Simulation summary

[transition-state theory on optB88-vdW//r2SCAN+rVV10] bare W(110), MoO2Cl2 adsorbed on a full inhibitor layer of butanethiol (bound by BuSH → C4H9* + S* + ½ H2; 2.7 per nm²), less one molecule per cell,, 1.48 nm² cell, gas at 10 Pa (remark: not checked against measurements; with estimated vibrations): log10(θ) at adsorption-desorption equilibrium for the intact molecule, 400 °C, reactions ignored = 0.0
[PBE0-D3(BJ)/SMD//B3LYP-D4] hydrolytic Si–N scission by liquid H2O in a Si(OH)3-NH2 cluster representing silicon nitride, no further explicit waters, etchant at 1 mol/L, associative path (remark: this method missed its lab check; the change with temperature is unreliable; ωB97M-V's Si-N barriers are far below those from measured etch rates): log10 of the per-bond transition state theory rate in s⁻¹ at 80 °C in pure H2O = -0.5, log10 of the per-bond transition state theory rate in s⁻¹ at 160 °C in pure H2O = 1.1
[r2SCAN] asymmetric (-1 1 11)/(-7 7 5) boundary in a 55.9° [110] tilt bicrystal of CsCl-type NiAl: largest-hole radius (distance to nearest atomic nucleus) = 2.00 Å
[r2SCAN-D4//ωB97X-D3(BJ)] gaseous Zr(NH2)⁺, triplet, cation of: amidozirconium (remark: the singlet is spin-contaminated, so the true gap is probably about twice this): singlet–triplet electronic energy gap (E_S − E_T) = 0.24 eV
[r2SCAN] amorphous Ga-Zn mixed oxide with a molar Ga-to-Zn ratio of 1:1, Zn atom (with a share of the trapped electrons; neighbours O at 1.99, 2.02 and 2.02 Å; nearest metal Ga at 2.62 Å; 1.97 Å from the defect) at an O vacancy holding one H (charge -1; as H on metal; the missing O was bonded to 1 Ga and 3 Zn; nearest metals Ga at 1.5 Å, Zn at 1.7 Å, Zn at 1.8 Å, Zn at 2.0 Å and Ga at 3.3 Å) (remark: a learned potential made the glass; metals trap two of the electrons, and in HSE06 such forms are almost never as stable as charge +1): additional s electron count in the atom's sphere compared with its defect-free value = 0.06
[rev-vdW-DF2//r2SCAN+rVV10] bare WC(0001), ending in W, etch step SF6(g) → 3 F (each on 1 W) + SF3 (near the surface, with no covalent bond to it), where the SF3 is held as a cation (SF6 breaking its S-F bond), 0.88 nm^2 surface supercell (remark: not checked against measurements): activation barrier relative to the adsorbed state = -0.01 eV, ΔE_TS (relative to the separated reactants) = -0.21 eV, transition-state energy relative to the final state, E_TS − E_FS = 3.96 eV, overall activation barrier (maximum energy increase from any state to a subsequent one) = 0.00 eV
[ωB97X-D3(BJ)] ligand-transfer intermediate in the gas-phase reaction TaBr5 + Al(CH3)3 → Ta(CH3)Br4 + Al(CH3)2Br, singlet state, old and new bonds both present: distance between the Ta and Br atoms whose bond is broken in the reaction = 2.67 Å, Mayer bond order (MBO) of the Ta–Br bond cleaved during the reaction = 0.63, distance between the Al and C atoms whose bond is broken in the reaction = 2.13 Å, Mayer bond order (MBO) of the Al–C bond cleaved during the reaction = 0.51, Ta-C bond distance (bond that forms during the reaction) = 2.35 Å, Ta-C Mayer bond order (bond formed by the reaction) = 0.69
[r2SCAN+rVV10] ZrO2:Ca (3.12 cat%) in the monoclinic P21/c phase with compensating V_O on 1.56% of sites, ε_xx = ε_yy = -2% referred to the polar phase's (001) plane, this phase's own lowest-energy orientation, one SQS realization, Zr31CaO63: average effective coordination number of Ca = 5.8, average bond distance of Ca to its bonded neighbors = 2.254 Å, average effective coordination number of Zr = 6.6, average bond distance of Zr to its bonded neighbors = 2.120 Å, average effective coordination number of O = 3.4, average bond distance of O to its bonded neighbors = 2.122 Å
[PBE0-D3(BJ)] gas-phase reaction TaH5 + HF → TaH4F + H2: magnitude of the imaginary vibrational frequency at the first-order saddle point = 398 cm⁻¹, internuclear distance of the partially broken F-H bond in the activated complex = 1.051 Å, internuclear distance of the partially broken Ta-H bond in the activated complex = 1.844 Å, H-H distance of the forming bond at the TS = 1.175 Å, TS Ta-F bond distance (bond being made) = 2.222 Å
[BEEF-vdW + harmonic transition-state theory on rescaled rev-vdW-DF2 geometries and vibrations] inward diffusion of O at the Al/Sc-terminated Al3Sc(111) surface, the most weakly bound atom of an adsorbed layer of 10.3 O atoms/nm² (9 per cell), with the others left on the surface, from its most stable site on the surface to that up to 2.15 Å deep (remark: not checked against measurements; the layer reconstructs the surface, and other reconstructions may be lower): log₁₀ rate constant (s⁻¹) at 200 °C = -2.6, log₁₀ rate constant (s⁻¹) at 300 °C = 0.1, log₁₀ rate constant (s⁻¹) at 400 °C = 2.0
[r2SCAN] amorphous In-Ga-Zn oxide (In:Ga:Zn = 1:3:6), Ga atom (bonded to 4 O; 2.86 Å from the defect) at interstitial H (charge -1; as a hydroxyl; nearest metals Zn at 2.4 Å, Zn at 2.5 Å, Ga at 2.8 Å, Ga at 2.9 Å and Zn at 2.9 Å) (remark: not checked against measurements; a learned potential made the glass; it may ionize in a larger cell; metals trap two of the electrons, and in HSE06 such forms are almost never as stable as charge +1; without the cell's charged background, about 0.2 eV higher per unit of positive charge; with the core hole its sign may differ): initial-state Ga 1s core-level binding energy shift relative to the Ga average in the defect-free film = 0.06 eV, Ga 1s binding energy shift in the initial-state approximation, relative to the same atom without the defect = 0.06 eV
[a collision-limit estimate on CCSD(T)//PBE0-D3(BJ)] gas-phase reaction Ir(CO)3(NO) → Ir(CO)2(NO) + CO (remark: not checked against measurements): upper limit of log10 k∞ (k∞ in s⁻¹) at 200 °C = 6.0, upper limit of log10 k∞ (k∞ in s⁻¹) at 300 °C = 8.2, upper limit of log10 k∞ (k∞ in s⁻¹) at 400 °C = 9.7
[RPBE ΔSCF on r2SCAN+rVV10 geometries] gaseous propionic acid (EtCOOH), O atom (bonded to C), free molecule: O 1s photoelectron peak position on a vacuum-referenced binding-energy scale calibrated with one experimental line = 537.95 eV, O 1s XPS peak shift in binding energy, referenced to O with 2 bonded H neighbours in H2O vapour = -1.95 eV
[B2GP-PLYP-D3(BJ)//ωB97X-D3(BJ)] CF3⁻ + Ge DEA channel of gaseous Ge(CF3) (remark: not checked against measurements; an atom's spin-orbit lowering may be too small): thermochemical reaction threshold ΔE(0 K) = 0.88 eV
[r2SCAN] MoSi2 (I4/mmm), C11b structure, equibiaxial tension in the (001) plane, out-of-plane stress relaxed: in-plane normal stress component parallel to [100] at the stress maximum (positive if tensile) = 34.2 GPa, normal stress along the in-plane direction transverse to [100] at the highest stress (tensile positive, compressive negative) = 34.2 GPa, smallest silicon–silicon separation at maximum stress between atoms that were neighbours at zero strain = 2.44 Å, longest Si–Si bond length at peak stress (bonds as defined in the unstrained crystal) = 2.90 Å, shortest Mo–Si bond length at peak stress among bonds present in the unstrained crystal = 2.54 Å, largest separation of initially neighbouring molybdenum and silicon atoms at the highest stress reached = 2.86 Å
[r2SCAN+rVV10 on r2SCAN geometries] additional copper atom in the amorphous La2Hf2O7 matrix, charge state q = +1, electron chemical potential at midgap, average over the cells' most stable sites (remark: not checked against measurements; a learned potential made the glass): solution energy referenced to bulk Cu = 0.75 eV, solution energy relative to a free Cu atom = -3.39 eV
[DLPNO-CCSD(T)/CBS//B3LYP-D4 plus ωB97M-V/SMD solvation] HF-mediated Si–N bond cleavage in the Si(NHSiH3)(NH2)2-NH2 cluster model of SiN_x in water, 3 extra explicit H2O, [etchant] = 1 M, associative pathway (remark: this method missed its lab check; the change with temperature is unreliable; ωB97M-V's Si-N barriers are far below those from measured etch rates): lg(k/s⁻¹) per bond from Eyring theory at 80 °C and c(etchant) = 1 mol/L = 9.3
[r2SCAN] amorphous Ga-Zn mixed oxide with a molar Ga-to-Zn ratio of 5:1, Ga atom (neighbours O at 1.83, 1.84, 1.85 and 1.91 Å; H at 1.94 Å; nearest metal Zn at 2.90 Å; 1.94 Å from the defect) at interstitial H (charge 0; as H on metal; nearest metals Zn at 1.9 Å, Ga at 1.9 Å, Ga at 2.2 Å, Ga at 2.9 Å and Zn at 2.9 Å) (remark: a learned potential made the glass; this form is never the stable one in HSE06): local s spin magnetization inside the PAW sphere = -0.004 electrons, l = 1 projected spin population in the atom's PAW augmentation sphere = 0.001 electrons, d-orbital spin population in the atom's PAW sphere = 0.014 electrons
[HSE06] sinoite (N2OSi2), B dopant on a Si site, charge 0, spin 1/2, about C1 symmetry, nucleus: O with 2 Si at 1.62 to 1.64 Å, 2.77 Å from the atom with the most spin: principal component of A(¹⁷O) with the smallest absolute value = 0.48 MHz, ¹⁷O principal hyperfine coupling constant (middle by magnitude) = 0.56 MHz, ¹⁷O HFC principal value A_ii (greatest in magnitude) = -11.8 MHz, A_iso^core(¹⁷O) = 3.18 MHz
[RPBE + harmonic transition-state theory on rescaled r2SCAN geometries and vibrations] HfN (Fm-3m), F hopping between interstitial positions, p(HF) = p(H2) = 1 bar, assuming a dilute solution and no compound formation (remark: not checked against measurements): log10 permeability in atoms/(m·s) at 100 °C = -49.7, log10 permeability in atoms/(m·s) at 400 °C = -19.7, log10 permeability in atoms/(m·s) at 800 °C = -5.8
[DD-r2SCAN] α-Al2O3 (R-3c), Ga on Al's site, net spin 0 μB at charge 0 and 1 μB at charge -1 (remark: one charge is never the lowest (negative U)): transition level ε(-1/0) measured from the VBM = 9.09 eV, transition level ε(-1/0) measured down from the CBM = 1.06 eV
[ωB97M-V//PBE0-D3(BJ)] gas-phase reaction Ir(allyl)(chd) → Ir(chd) + allyl, chd: 1,3-cyclohexadiene (remark: not checked against measurements): bond dissociation enthalpy (BDE) at 298 K = 406.7 kJ/mol, reaction free energy at 298 K and 1 bar = 349 kJ/mol, reaction free energy at 500 K and 1 bar = 309 kJ/mol, reaction free energy at 700 K and 1 bar = 268 kJ/mol
[DD-PBE0 on r2SCAN geometries] an extra Cu atom in hydrogenated amorphous silicon carbonitride (SiCN:H) with 39% H, mean over cells' lowest sites (remark: not checked against measurements; the glass is a bond-switching model; an electronic state is unsure): transition level ε(+1/+2) measured from the VBM = 0.25 eV
[r2SCAN + spin-orbit coupling] Ca3Ir4Si4 (I-43m), after r2SCAN structural relaxation: average carrier speed at the Fermi level = 2.91 ×10⁵ m/s